DFT (PBE) predicts that YMnAu2Sn (P42/mnm) has an average volume per atom of 21.4 Å³/atom. DFT (PBE) predicts that K3Bi2PS6 (P-3m1) has an enthalpy of formation of -0.63 eV/atom. DFT (PBE) predicts that SiSn (P-6m2) has a unit cell dimension a of 4.270 Å, a c lattice constant of 7.046 Å, a volumetric mass density of 4.382 g/cm^3 and an average nearest-neighbor distance of 2.503 Å. DFT (PBE) gives HfZrSe4 (P21/m) (-2% uniaxial strain along [100]) a reciprocal of the direction-averaged inverse hole effective mass of 0.293 m_0, a strain energy of 2.266 meV/atom and an applied uniaxial stress (σ > 0 for tension) of -1.481 GPa.